{"compound": "bare Ir(111)", "system": "surface Ir atom (bonded to 9 Ir, and to O of the adsorbate; 0.1 Å above the adsorbate-free surface's top heavy atom) beside intact adsorbed AlMe2(OiPr), coverage 0.98 per nm²", "method": "PBEsol ΔSCF on r²SCAN+rVV10 geometries", "remark": "its lab check passed, but had no case like this; partly dissociated, with a bond stretched by over 18%", "core-level Ir 4f7/2 binding energy (from the Fermi level, calibrated to one measured line) [eV]": 60.73, "core-level Ir 4f7/2 binding-energy shift (relative to the substrate's own line) [eV]": -0.08}